First-principles data

compound & functional & remark & result & experimental value \\
\hline
bcc W(100)/rhombohedral AgScO$_{2}$(01$\bar{1}$2) & r2SCAN+rVV10 with HSE06 band edges & this method failed a lab check: a barrier's change between two metals on one substrate & electron Schottky barrier 0.891 eV; hole Schottky barrier 2.63 eV & - \\
Co(0001) on HfO2(001) (baddeleyite structure) & r2SCAN+rVV10 with HSE06 band edges & - & electron Schottky barrier 1.85 eV & - \\
fcc Pt(100)/β-SiB$_{3}$(100) & r2SCAN+rVV10 with HSE06 band edges & this method failed a lab check: a barrier's change between two metals on one substrate & electron Schottky barrier 1.07 eV; hole Schottky barrier 1.12 eV & - \\
RhSi on a CdTe(110) substrate & r2SCAN with HSE06 band edges & this method failed a lab check: a barrier's change between two contacts on one III–V crystal; this method failed a lab check: a barrier's change between two nitrides or other such compounds on Si or Ge & electron Schottky barrier 0.150 eV; hole Schottky barrier 1.09 eV & - \\
Fm-3m Ag(100) on Ia-3 Gd2O3(110) & r2SCAN+rVV10 with HSE06 band edges & this method failed a lab check: a barrier's change between two metals on one substrate; 4f levels left out & electron Schottky barrier 2.37 eV; hole Schottky barrier 3.02 eV & - \\
GaN with an a-La$_{0.6}$Si$_{0.4}$O$_{1.46}$N$_{0.16}$ overlayer & r2SCAN with hybrid band edges & a learned potential made the glass; this method failed a lab check: barrier for electrons & conduction-band offset ΔE$_{c}$ (La$_{0.6}$Si$_{0.4}$O$_{1.46}$N$_{0.16}$ minus GaN) 2.17 eV & - \\
pyrochlore Bi$_{2}$Ru$_{2}$O$_{7}$(100)/tetragonal CaHCl(001) & r2SCAN+rVV10 with HSE06 band edges & this method failed a lab check: a barrier's change between two metals on one substrate & electron Schottky barrier 2.38 eV; hole Schottky barrier 2.54 eV & - \\
Fe on a Ge(111) substrate & r2SCAN with HSE06 band edges & - & electron Schottky barrier 0.579 eV; hole Schottky barrier 0.0741 eV & Fe on Ge: Schottky barrier for electrons = 0.42 eV (300 K, n-type) \\
fcc Ag(111)/rhombohedral ZnTiO$_{3}$(0001) & r2SCAN+rVV10 with HSE06 band edges & this method failed a lab check: a barrier's change between two metals on one substrate & electron Schottky barrier 1.77 eV; hole Schottky barrier 2.99 eV & - \\
Ti3SiC2 on AlAs(001) & r2SCAN with HSE06 band edges & this method failed a lab check: a barrier's change between two contacts on one III–V crystal; this method failed a lab check: a barrier's change between two nitrides or other such compounds on Si or Ge & electron Schottky barrier 0.687 eV; hole Schottky barrier 1.31 eV & - \\
tetragonal Nb$_{5}$Si$_{3}$(100)/cubic RuGe(100) & r2SCAN+rVV10 with HSE06 band edges & this method failed a lab check: a barrier's change between two metals on one substrate & electron Schottky barrier 0.322 eV; hole Schottky barrier 0.228 eV & - \\
monolayer ZrNCl on Ta(110) & r2SCAN+rVV10 with HSE06 band edges & this method failed a lab check: a barrier's change between two contacts, against spectra & electron Schottky barrier -0.0304 eV; hole Schottky barrier 2.91 eV & - \\